Computed values

Al(acac)Cl$_{2}$* on Al-terminated NiAl(100), acac: acetylacetonate
functional: r²SCAN+rVV10//rev-vdW-DF2
remark: the same calculation in rev-vdW-DF2 missed its lab check on binding energies; an adsorbate has partly split
Gibbs adsorption energy within the harmonic approximation at 200 °C and 10 Pa: -2.34 eV
Gibbs adsorption energy within the harmonic approximation at 300 °C and 10 Pa: -2.02 eV
Gibbs adsorption energy within the harmonic approximation at 400 °C and 10 Pa: -1.71 eV

Al(Me-amd)(CH3)2 adsorbed on Al/Cu-terminated η2-CuAl(001) (axes b < c < a), Me-amd: N,N'-dimethylacetamidinate
functional: r²SCAN+rVV10//rev-vdW-DF2
remark: the same calculation in rev-vdW-DF2 missed its lab check on binding energies
Gibbs adsorption energy within the harmonic approximation at 200 °C and 10 Pa: -0.30 eV
Gibbs adsorption energy within the harmonic approximation at 300 °C and 10 Pa: 0.05 eV
Gibbs adsorption energy within the harmonic approximation at 400 °C and 10 Pa: 0.40 eV